According to DFT-r2SCAN, ZrCdTlF7 [Cmcm] has a nearest neighbours (Zr–F) of 2.02 Å, a nearest neighbours (Cd–F) of 2.23 Å and a nearest neighbours (Tl–F) of 2.96 Å.

According to DFT-r2SCAN, TlTh2H4 [I4/mcm] has a permittivity at 633 nm (ε1) of -0.85 and a permittivity at 633 nm (ε2) of 22.

According to r2SCAN+rVV10, In2AgCsCl8 [R-3] has a field gradient Vzz (In) of 1.16 ×10²¹ V/m², a field gradient's asymmetry (In) of 0.00, a quadrupole coupling size (In) of 21.6 MHz and a highest NQR line (In) of 3.61 MHz.

At the r2SCAN+U+rVV10 level, Tl5CoCl8 [I-4m2] shows a formation energy of -0.96 eV per atom.

At the DFT-r2SCAN level, Ta2W2Ru [I4/mmm] shows a states at the Fermi level of 0.65 per eV per atom.

According to r2SCAN shifted to the HSE06 gap, BeZnS2 [Pmc21] has an onset of direct absorption at 1 per μm of 4.71 eV, a calculated onset above band gap of 0.31 eV, an onset of direct absorption at 10 per μm of 5.44 eV, a direct absorption at 589 nm of 0.00 per μm and an efficiency of an ideal solar cell 0.5 μm thick by direct absorption of 0.0 %.

According to DFT-r2SCAN, ZnAc3Ge [C2/m] has a nearest neighbours (Zn–Zn) of 2.76 Å, a nearest neighbours (Ac–Zn) of 3.12 Å and a nearest neighbours (Ac–Ge) of 3.28 Å.

According to r2SCAN+rVV10, C13H13O5PW [P-1] has a field gradient Vzz (W) of 14.6 ×10²¹ V/m², a field gradient's asymmetry (W) of 0.21, a field gradient Vzz (P) of 6.01 ×10²¹ V/m² and a field gradient's asymmetry (P) of 0.54.

At the r2SCAN+U level, MnInCr2O6 [P1] shows a magnetic moment of 0.00 μB per atom.

At the r2SCAN+U level, NiTl2F4 [I4/mmm] shows a hole mass (in the ab plane) of 1.6 m_e and a hole mass (along c) of 4.7 m_e.

At the r2SCAN+rVV10 level, NpAgBa2S5 [Cmc21] shows an electron mass (along b) of 3.4 m_e and an electron mass (along a) of 18 m_e.

At the r2SCAN+U+rVV10 level, MoVO5 [Cm] shows an electrons per atom (filled shells, V 3d) of 2.9, a band centre from the valence band top (filled shells, V 3d) of -4.45 eV, an electrons per atom (filled shells, Mo 4d) of 3.4, a band centre from the valence band top (filled shells, Mo 4d) of -5.33 eV, an electrons per atom (filled shells, O 2p) of 4.7 and a band centre from the valence band top (filled shells, O 2p) of -4.14 eV.

At the DFT-r2SCAN level, PdTi3O [I4/mcm] shows a bulk modulus of 175 GPa.

According to DFT-r2SCAN, Ru2La2Si2B [C2/m] has a volume of 19.6 Å³ per atom.

At the DFT-HSE06 level, BaSrBiSbO6 [R3] shows a calculated band gap of 3.10 eV.

According to DFT-r2SCAN, InCo2Mg2 [P4/mbm] has an energy above hull of 160 meV/atom, a cohesive energy of 2.97 eV/atom and a density of 5.53 g/cm³.

According to DFT-r2SCAN, Be3HoAs3 [R-3] has a formation energy of -0.66 eV per atom.

At the DFT-r2SCAN level, Hf2In [I4/mmm] shows an electrons outside the atoms per formula unit of 0.12.

At the DFT-r2SCAN level, TaNbSi4 [C2/m] shows a colour CIELAB (L*) of 75, a colour CIELAB (a*) of 1, a colour CIELAB (b*) of 2 and a colour CIELAB (C*) of 2.

According to r2SCAN+rVV10 shifted to the HSE06 gap, Rb2ZrS3 [Cmcm] has a calculated onset above band gap of 0.03 eV, an onset of direct absorption at 10 per μm of 2.86 eV, a direct absorption at 589 nm of 0.00 per μm and an efficiency of an ideal solar cell 0.5 μm thick by direct absorption of 9.7 %.

At the DFT-r2SCAN level, Bi2CrHf6 [P-62m] shows a magnetic moment of 0.28 μB per atom.

At the r2SCAN+U shifted to the HSE06 gap level, CoRaF6 [C2/m] shows an onset of direct absorption at 1 per μm of 4.20 eV, a calculated onset above band gap of 0.39 eV, an onset of direct absorption at 10 per μm of 4.80 eV, a direct absorption at 589 nm of 0.00 per μm and an efficiency of an ideal solar cell 0.5 μm thick by direct absorption of 0.0 %.

According to r2SCAN+rVV10, Bi4RhNiLa2 [P-4m2] has a wavelength (dip in reflectance) of 400 nm and a reflectance (dip in reflectance) of 39 %.

According to DFT-r2SCAN, ZnAu14Cr [Amm2] has a plasma frequency of 5.71 eV, a rms Fermi velocity of 8.89 ×10⁵ m/s, a resistivity times mean free path of 14.7 ×10⁻¹⁶ Ω m², a lowest plasma frequency of 5.09 eV, a highest plasma frequency of 6.45 eV and a resistivity times mean free path along best axis of 11.9 ×10⁻¹⁶ Ω m².